First-principles data

Formula & Symmetry & System & Theory & Result \\
\hline
orthorhombic yttrium tantalum niobium oxide (Y$_2$TaNbO$_8$) & Immm, orthorhombic & - & PBE & longest Ta bond length in the first coordination shell 2.057 Å \\
TaTiWMo & Pmmn & -3% uniaxial strain along [100] & r2SCAN & longest Ta bond length in the first coordination shell 2.808 Å; mean ε$_{trans}$ 1.087 % \\
orthorhombic Ti$_2$TaNi$_2$PdGe$_3$ & Amm2, orthorhombic & - & PBEsol & longest Ta bond length in the first coordination shell 3.274 Å \\
AlTaO4 & C2/m & -2% biaxial strain in the (001) plane & PBEsol & longest Ta bond length in the first coordination shell 2.290 Å; ε$_⊥$ (normal to the (001) plane) 1.223 % \\
Ta2Nb2VN5 & C2/m & at 9 GPa & PBEsol & longest Ta bond length in the first coordination shell 2.168 Å; relative change in volume ΔV/V$_0$ -2.510 % \\
monoclinic titanium tantalum niobium nitride (TiTa$_2$NbN$_4$) & P2/m, monoclinic & at 1.5 GPa & r2SCAN & longest Ta bond length in the first coordination shell 2.213 Å; relative change in volume ΔV/V$_0$ -0.457 % \\
orthorhombic Ta-W compound TaW & Cmme, orthorhombic & -0.5% biaxial strain in the (100) plane & r2SCAN & longest Ta bond length in the first coordination shell 3.292 Å; ε$_⊥$ (normal to the (100) plane) 0.488 % \\
LaScTa2O8 & Cm & -1% uniaxial strain along [100] & PBEsol & longest Ta bond length in the first coordination shell 2.142 Å; mean ε$_{trans}$ 0.184 % \\
monoclinic tantalum ruthenium oxide (TaRuO$_4$) & P2$_1$/c, monoclinic & +1.2% uniaxial strain along [001] & PBEsol & longest Ta bond length in the first coordination shell 2.024 Å; mean ε$_{trans}$ -0.428 % \\
TaNbS5 & Imma & at 1.5 GPa & PBE & longest Ta bond length in the first coordination shell 2.639 Å; relative change in volume ΔV/V$_0$ -1.951 % \\
monoclinic tantalum niobium molybdenum arsenide (TaNbMo$_2$As$_4$) & Pm, monoclinic & -1.2% biaxial strain in the (001) plane & PBE & longest Ta bond length in the first coordination shell 2.778 Å; ε$_⊥$ (normal to the (001) plane) 1.191 % \\
orthorhombic AsTaO$_4$ & Cmmm, orthorhombic & at 3 GPa & PBEsol & longest Ta bond length in the first coordination shell 2.015 Å; relative change in volume ΔV/V$_0$ -1.721 % \\
Ta2NbN3 & Pmm2 & +1% uniaxial strain along [010] & PBEsol & longest Ta bond length in the first coordination shell 2.161 Å; mean ε$_{trans}$ -0.255 % \\
monoclinic lanthanum orthotantalate & P2/c, monoclinic & +0.5% uniaxial strain along [001] & r2SCAN & longest Ta bond length in the first coordination shell 2.220 Å; mean ε$_{trans}$ -0.172 % \\
monoclinic tantalum niobium selenide (TaNbSe$_5$) & Cm, monoclinic & +1.5% uniaxial strain along [001] & PBE & longest Ta bond length in the first coordination shell 2.582 Å; mean ε$_{trans}$ -0.037 % \\
monoclinic tantalum sulfide (Ta$_2$S$_5$) & C2/m, monoclinic & at 0.5 GPa & PBEsol & longest Ta bond length in the first coordination shell 2.748 Å; relative change in volume ΔV/V$_0$ -1.010 % \\
ZrTaGe2 & Pmm2 & -2.4% uniaxial strain along [010] & PBEsol & longest Ta bond length in the first coordination shell 3.129 Å; mean ε$_{trans}$ 0.985 % \\
orthorhombic tantalum niobium carbide (TaNb$_2$C$_3$) & Immm, orthorhombic & -0.75% uniaxial strain along [001] & r2SCAN & longest Ta bond length in the first coordination shell 2.241 Å; mean ε$_{trans}$ 0.181 % \\
monoclinic Ta-W-Mo compound TaW$_6$Mo & P2/m, monoclinic & -1% biaxial strain in the (001) plane & PBEsol & longest Ta bond length in the first coordination shell 2.799 Å; ε$_⊥$ (normal to the (001) plane) 0.969 % \\
TaNb3N4 & Pmm2 & +3% biaxial strain in the (001) plane & PBEsol & longest Ta bond length in the first coordination shell 2.259 Å; ε$_⊥$ (normal to the (001) plane) -1.627 % \\
ScTaO4 & Cmmm & -2% biaxial strain in the (100) plane & PBEsol & longest Ta bond length in the first coordination shell 1.989 Å; ε$_⊥$ (normal to the (100) plane) 0.739 % \\
orthorhombic tantalum niobium silicide (Ta$_2$NbSi$_6$) & C222, orthorhombic & -3% biaxial strain in the (001) plane & r2SCAN & longest Ta bond length in the first coordination shell 2.737 Å; ε$_⊥$ (normal to the (001) plane) 1.219 % \\
orthorhombic titanium tantalum vanadium silicide (Ti$_2$TaVSi$_4$) & Pmmm, orthorhombic & - & PBEsol & longest Ta bond length in the first coordination shell 2.879 Å \\
orthorhombic yttrium tantalum oxide (Y$_3$TaO$_7$) & C222$_1$, orthorhombic & -3% biaxial strain in the (001) plane & PBEsol & longest Ta bond length in the first coordination shell 2.002 Å; ε$_⊥$ (normal to the (001) plane) 2.283 % \\